Calculations on near-interface Ge_In in an a-HfO2/a-In2O3 stack (3.1 Å into the a-In2O3 from interface 1) with DFT-HSE06 (remark: one site in one model; a metastable level; the glass itself may hold the carrier; includes a wider rearrangement of the stack; this method missed its lab check) yield an ε(+2/+1) − E_VBM, a-In2O3 of 0.81 eV.